Calculated properties

compound & symmetry & method & E$_{f}$ [eV atom⁻¹] \\
\hline
Rb$_{2}$SnVI$_{6}$ & Fm$\bar{3}$m & r2SCAN+U+rVV10 & -1.0 \\
SrSn & Cmcm & DFT (r2SCAN) & -0.8 \\
AgPt$_{4}$Se$_{8}$ & F$\bar{4}$3m & DFT (r2SCAN) & -0.4 \\
Ag$_{2}$GaAsSe$_{4}$ & I$\bar{4}$ & r2SCAN+rVV10 & -0.2 \\
Mn(BF$_{4}$)$_{2}$ & C2/m & r2SCAN+U+rVV10 & -3.0 \\
C$_{6}$H$_{10}$Ba$_{2}$O$_{12}$S$_{2}$ & P2$_{1}$/m & r2SCAN+rVV10 & -1.2 \\
Au4ZnIn2Sn3 & P3m1 & DFT (r2SCAN) & -0.2 \\
Sc$_{3}$HfP$_{4}$ & Cmmm & DFT (r2SCAN) & -1.7 \\